We ran PBEsol on r²SCAN geometries on Ga on Ti's site in RuTi (space group Pm-3m) (rich limits set by the pure elements or spontaneous vacancies, ignoring other compounds) (remark: not checked against measurements) and found that its solution energy (Ru-rich, Ga from bulk Ga) is -1.36 eV and its solution energy (Ti-rich, Ga from bulk Ga) is 0.15 eV.

We ran r²SCAN on interstitial V in Ta2C (space group P-3m1) (remark: not checked against measurements) and found that its solution energy (against bulk V) is 5.69 eV.

We ran optB86b-vdW on r²SCAN geometries on substitutional silver on the nitrogen site in Ta₅N₆ (space group P6₃/mcm, #193) (remark: not checked against measurements) and found that its solution energy (against bulk Ag and N2) is 5.07 eV.

When Ta_Os in osmium (space group P63/mmc, hexagonal) is calculated with optB86b-vdW on r²SCAN geometries (remark: not checked against measurements), the solution energy (against bulk Ta) is -0.74 eV.